- Sc4In2O (I4/mmm): GGA-PBEsol (remark: without LO-TO splitting) top optical phonon 487 cm-1
- aluminum antimonide (AlSb): GGA-PBEsol (remark: doubtful) mean electronic relative permittivity 11.93, long-wavelength refractive index (mean over directions) 3.454; vs measured: electronic permittivity = 10.2 (optical dielectric constant), refractive index = 3.3 (at 2000 nm, 300 K, transmission and reflectance)